PBEsol on r2SCAN geometries run on Nb-site Ru in amorphous Ni60Nb40, mean over sites (remark: not checked against measurements; a learned potential made the glass; only 2 sites gave a value) finished: E_f of the substitutional defect relative to bulk Ru and bulk Nb = 0.17 eV
ωB97X-D3(BJ) run on intermediate of the gas-phase ligand exchange Nb((CH3)3CN)(N(CH3)2)3 + AlH3 → NbH((CH3)3CN)(N(CH3)2)2 + AlH2(N(CH3)2), singlet, with both the old and the new bonds finished: length of the Nb–N bond that is cleaved in the reaction = 2.23 angstrom, Mayer bond order of the Nb–N bond broken in the reaction = 0.46, length of the Al–H bond that is cleaved in the reaction = 1.68 angstrom, Mayer bond order of the Al–H bond broken in the reaction = 0.60, r(Nb–H) for the bond made in the reaction = 2.05 angstrom, MBO(Nb–H) for the bond formed during the reaction = 0.36
PBE0-D3(BJ)//ωB97X-D3(BJ) run on gas-phase dissociative electron attachment e⁻ + BMe2(NHMe) → BMe(NHMe)⁻ + CH3 (remark: not checked against measurements) finished: reaction threshold energy from thermochemistry at 0 K = 4.31 eV
CCSD(T)//ωB97X-D3(BJ) run on gas-phase dissociative electron attachment e⁻ + BuPO3H2 → CH3CHCH2CH2P(O)(OH)2 + H⁻, parent molecule: butylphosphonic acid (remark: not checked against measurements) finished: reaction threshold energy from thermochemistry at 0 K = 3.48 eV
ωB97M-V//r2SCAN+rVV10 run on amorphous Ta2O5 with 4.7 OH/nm², reaction C5H7O2* + H2O → Hacac + OH* at a full inhibitor layer of acetylacetone (enol) (bound by Hacac + OH* → C5H7O2* + H2O; 3.1 per nm²), 1.27 nm² cell (remark: r2SCAN+rVV10 missed its lab check on layers' densities and losses; one patch of a glass that a learned potential made; the slab has a lower form; the top comes before the co-reactant splits) finished: E_a from the adsorbed state = 0.52 eV, transition-state energy relative to the separated reactants = 0.00 eV
ωB97X-D3(BJ) run on gaseous IrF(CO)⁺, doublet, cation of: carbonylfluoroiridium finished: harmonic frequency 1 of 6 (lowest to highest) = 148 1/cm, harmonic frequency 2 of 6 (lowest to highest) = 416 1/cm, harmonic frequency 3 of 6 (lowest to highest) = 477 1/cm, harmonic frequency 4 of 6 (lowest to highest) = 505 1/cm, harmonic frequency 5 of 6 (lowest to highest) = 733 1/cm, harmonic frequency 6 of 6 (lowest to highest) = 2297 1/cm
ωB97M(2)//PBE0-D3(BJ) run on gas-phase reaction BiBr3 + NH3 → BiBr2(NH2) + HBr (remark: not checked against measurements) finished: enthalpy change of the reaction at 298 K = 100.5 kJ/mol
optB88-vdW//rev-vdW-DF2 run on AlH(CH3)Cl_ads → AlH(CH3)_ads + Cl_ads on aluminum-terminated theta-phase CuAl2(001) (remark: the same calculation in rev-vdW-DF2 missed its lab check) finished: activation energy from the adsorbed reactant = 0.22 eV, E_a,app (from the gas-phase reactant) = -1.56 eV
r2SCAN on r2SCAN+rVV10 geometries run on hydroxylated α-cristobalite SiO2(101) (single silanols, 4.9 OH/nm²), surface O atom (bonded to H and Si, and to Sn of the adsorbate; donating an H bond to O; level with the adsorbate-free surface's top heavy atom) beside the adsorbed product of the step Sn-O-H* + HfCl4 → Sn-O-HfCl3* + HCl (earlier: SnCl4 binds at O-H and loses Cl as HCl, then H2O replaces the grafted group's Cl with OH, releasing HCl (three times)), coverage 0.61 per nm² (remark: the product may have lower forms) finished: Q_Bader of O (ground state) = -1.47 e, atoms-in-molecules (AIM) charge on O with the core vacancy present and its charge counted = -0.92 e
r2SCAN+rVV10 run on amorphous HfO2 with 6.7 OH/nm², reaction O-H* + Ru(EtCp)2 → O-Ru(EtCp)* + EtCpH (Ru(EtCp)2 = bis(ethylcyclopentadienyl)ruthenium) at a full inhibitor layer of (dimethylamino)trimethylsilane (bound by SiMe3(NMe2) + H* → SiC3H9* + C2H7N; 2.5 per nm²), 1.19 nm² cell (remark: an unconfirmed saddle; one patch of a glass that a learned potential made) finished: H–C distance between the reacting atoms in the transition state = 1.09 angstrom, Ru–O distance between the reacting atoms in the transition state = 2.78 angstrom, O–H distance between the reacting atoms in the transition state = 2.09 angstrom, shortest of the 5 reacting Ru–C distances at the transition state = 2.15 angstrom, r_TS(Ru–C), longest of 5 reacting contacts = 2.61 angstrom
r2SCAN ΔSCF run on a-InGaZnO4 model prepared by cooling at 3 K/ps, O atom (neighbours Ga at 1.83 Å (which has 4 O), Ga at 1.93 Å (5 O), Zn at 2.04 Å (4 O)), defect-free, quenched sample 4 (remark: not checked against measurements; a learned potential made the glass) finished: O 1s binding energy relative to the average for oxygen in the defect-free film = -0.25 eV
r2SCAN ΔSCF run on monoclinic gallium(III) oxide, O_i–O_i complex, charge -2, atom: O with 4 Ga at 1.92 to 2.19 Å and 1 O at 2.25 Å, 2.3 Å from the defect (remark: such values missed their lab check) finished: oxygen 1s core-electron binding energy minus its value at the same site in the defect-free lattice = -1.25 eV, O 1s core-level shift with respect to the site-averaged pristine bulk value = -1.15 eV, O 1s BE shift due to initial-state effects, relative to the same lattice site in the pristine bulk = -1.21 eV, screening contribution to the O 1s binding-energy shift with respect to the corresponding site in the pristine crystal = -0.04 eV
ωB97M(2)//PBE0-D3(BJ) run on the gas-phase reaction InH2(OEt) → InH3 + MeCHO (remark: not checked against measurements) finished: one-step enthalpic barrier at 298 K = 108.3 kJ/mol
RPBE//r2SCAN+rVV10 run on ScF3(100) at its fivefold site, ligand transfer F* + SiCl2(CH3)2 → Cl* + SiFCl(CH3)2, which hands Cl to a top Sc atom (originally bonded to 5 F), 1.62 nm² cell (remark: r2SCAN+rVV10 missed its lab check on barriers) finished: intrinsic activation energy (relative to the adsorbed reactant) = 1.09 eV, transition-state energy relative to the separated reactants = 1.14 eV, reverse activation energy from the adsorbed products = 1.20 eV, maximum energy climb along the path through desorption, from any state to a later one = 1.14 eV
PBEsol ΔSCF on r2SCAN+rVV10 geometries run on bare Mo(110) slab, surface Mo atom (bonded to 10 Mo, and to Cl of the adsorbate; level with the adsorbate-free surface's top heavy atom; one of 3 alike) beside reacted SiMe3Cl (split into C3H9Si (on Mo) and Cl (on Mo)), coverage 0.89 per nm² (remark: its lab check passed, but had no case like this; other products may be lower) finished: binding energy of the Mo 3d5/2 photoemission line (zero at the Fermi level, calibrated using one measured line) = 227.73 eV, Mo 3d5/2 core-level shift with respect to the substrate line = -0.17 eV
B2GP-PLYP-D3(BJ)//ωB97X-D3(BJ) run on the gas-phase dissociative ionization e⁻ + HfCp(OH)2 → Hf(OH)2⁺ + Cp + 2 e⁻ (remark: not checked against measurements) finished: reaction threshold energy from thermochemistry at 0 K = 10.87 eV
transition-state theory on optB88-vdW//r2SCAN+rVV10 (no better than guessing on published processes) run on clean Ru(0001) vs. SiOCH modelled as methylated a-SiO2 with 2.8 Si-CH3/nm² and 1.4 OH/nm², initial uptake of bis(ethylcyclopentadienyl)ruthenium after the inhibitor 1-hexyne (100 Pa; a full layer wherever it stays), precursor at 10 Pa (remark: r2SCAN+rVV10 missed its lab check on sticking probabilities; first steps on ideal surfaces, not a film's selectivity; one patch of a glass that a learned potential made; the limits are for a further step that takes 1 s or no time; the slab may have a lower form; this approach missed its lab check on selectivity; uptake on Ru(0001) is rough; uptake on SiOCH may be too high) finished: lower limit of log10 of the uptake-rate ratio Ru(0001)/SiOCH at 150 °C = -43.2, upper bound on log10 of the uptake-rate ratio, Ru(0001) to SiOCH, at 150 °C = -39.5
r2SCAN + T-matrix and Boltzmann transport run on zinc-blende AlAs in F-43m, C on Al's site, charge +1, no free-carrier scattering, 1e20 defects/cm³ (remark: this method missed its lab check on dopants that give free carriers) finished: lattice thermal conductivity at 300 K with defect scattering from the mass difference only = 91.2 W m⁻¹ K⁻¹
PBE0-D3(BJ)/SMD//B3LYP-D4 run on the aqueous cleavage of the Ga-P bond of Ga(OH)2(H2O)-PH2 (a cluster model of GaP) by HF, no further explicit waters, etchant at 1 mol/L, a path on which the metal first binds the new group (remark: this method missed its lab check; the change with temperature is unreliable; the metal has fewer neighbors than in many solids, so may react far more easily than its film; the metal may hold too few waters; ωB97M-V's barriers on metals are below measured ones) finished: decadic logarithm of the Eyring–Polanyi rate per bond in s⁻¹ at 80 °C with etchant at 1 mol dm⁻³ = 2.8
RPBE on r2SCAN geometries run on Ru (ruthenium metal) in P6_3/mmc, Mo in solid solution (remark: the same calculation in r2SCAN missed its lab check on differences between solutes) finished: equilibrium activation enthalpy of vacancy-assisted diffusion, with its most stable site as the zero of energy = 4.77 eV
optB88-vdW//rev-vdW-DF2 run on the reaction Mo((CH3)3CN)(NH)* → Mo((CH3)3CN)N* + H* on Mo/N-terminated β-Mo2N(001) (remark: the same calculation in rev-vdW-DF2 missed its lab check; the program warned about an electronic state) finished: activation energy from the adsorbed reactant = 1.50 eV
transition-state theory on RPBE run on a single Ti adatom at an A step (with a square microfacet) of Ni(111) (remark: the same calculation in r2SCAN+rVV10 missed its lab check on barriers) finished: hop frequency per pathway on the terrace at 25 °C = 4.9e+10 s⁻¹, hop frequency per pathway on the terrace at 100 °C = 1.1e+11 s⁻¹
r2SCAN + T-matrix and Boltzmann transport run on c-boron nitride, C_B center, charge -1, C relaxed off the site, no free-carrier scattering, 1e20 defects/cm³, 300 K, relaxation-time approximation (remark: this method missed its lab check on dopants that give free carriers; the defect's scattering is probably a little low) finished: phonon frequency at 50% cumulative lattice thermal conductivity = 7.2 THz, mean free path below which phonons carry 50% of the heat = 480 nm
rev-vdW-DF2 run on the reaction AlH(CH3)Br* → AlH(CH3)* + Br* on Al-terminated Al3Ta(110) (remark: this method missed its lab check; no saddle was found on the path; the top lies below the separated reactants or products) finished: energy barrier of the proposed pathway from the adsorbed reactant = 0.30 eV, maximum energy along the proposed reaction path, relative to the gas-phase reactant = -1.76 eV
rev-vdW-DF2 with HSE06 band edges run on Pb2ZrTiO6 (PZT 50/50) in R3m, Sb_Pb center, on the 3a site with 9 O neighbours at a mean 2.77 Å, with the pure elements as reservoirs (remark: not checked against measurements) finished: E_form (E_F at midgap) = 0.37 eV, stable charge state q at midgap E_F = 1 e
r2SCAN with spin–orbit coupling run on tetragonal pentatantalum trisilicide, r2SCAN structure finished: specific Sharvin conductance, (001) plane = 0.391 ×10¹⁵ S/m², specific Sharvin conductance, (100) plane = 0.405 ×10¹⁵ S/m², specific Sharvin conductance, (110) plane = 0.410 ×10¹⁵ S/m², specific Sharvin conductance, (101) plane = 0.408 ×10¹⁵ S/m², specific Sharvin conductance, (111) plane = 0.414 ×10¹⁵ S/m²
r²SCAN run on 4H-silicon carbide, P_Si center, 4H polytype, charge +1, C3v symmetry finished: average P–C bond length over 4 bonds to the defect P = 1.821 angstrom, total spin magnetic moment = 0 μ_B
r2SCAN-D4/SMD//B3LYP-D4 run on breaking of the In-O bond in a cluster model of In2O3, In(OH)2(H2O)-OIn(OH)2(H2O), on reaction with HCl in the aqueous phase, 3 further explicit waters, etchant at 1 mol/L, its parts already together, a path on which the metal first binds the new group (remark: this method missed its lab check; includes the metal's uptake of water; the metal may hold too few waters; forms with a further bridge, which can be much lower, were left out) finished: Gibbs free energy of association of the separated reactants into the reactant complex at 25 °C = -83.4 kJ/mol, relative Gibbs energy of TS1 (In-Cl formation, 25 °C, separated reactants taken as zero) = -67.9 kJ/mol, G(intermediate) − G(separated reactants) at 25 °C (bond intact, new non-aqua ligand on the metal) = -106.4 kJ/mol, free energy of the second transition state (In–O bond breaking and hydrogen transfer) with respect to the isolated reactants at 25 °C = -75.4 kJ/mol, Gibbs energy ΔG of the post-reactive complex relative to the reactants at infinite separation (25 °C) = -84.5 kJ/mol
PBEsol run on GaAs (gallium(III) arsenide), diffusion of interstitial Li, path: the lowest for long-range travel, charge +1 (remark: a rival form or path lies close; the same calculation in r2SCAN missed its lab check) finished: migration volume (positive if pressure raises the barrier) = 2.3 Å^3, slope of migration energy vs. tensile biaxial strain in the (001) plane = -11 meV/%, lowest (signed) strain coefficient of the migration energy among orientations, under uniaxial tension along [110] = -14 meV/%, upper limit over orientations of the slope of hopping barrier versus tensile strain, uniaxial loading along [110] = 3 meV/%
LAK on r2SCAN geometries run on a-In-Ga-O (cation ratio In:Ga = 3:1), O atom (bonded to 3 In; 3.92 Å from the defect) at interstitial H (charge +1; as a hydroxyl; nearest metals In at 2.4 Å, Ga at 2.7 Å, In at 2.7 Å, In at 2.8 Å and In at 2.9 Å) (remark: such values missed their lab check; a learned potential made the glass) finished: C_Q (e²qQ/h) of ¹⁷O = 3.85 MHz
RPBE-D3//r2SCAN+rVV10 run on HfI4 adsorbed on bare Si(100), with buckled dimers (p(2×2)), coverage 0.85 per nm², intact (remark: the same calculation in r2SCAN+rVV10 missed its lab check) finished: energy of adsorption, negative when adsorption is favorable = -1.95 eV
B2GP-PLYP-D3(BJ)//ωB97X-D3(BJ) run on the gas-phase dissociative ionization e⁻ + SiClI3 → SiI3⁺ + Cl + 2 e⁻ (remark: not checked against measurements) finished: reaction threshold energy from thermochemistry at 0 K = 11.38 eV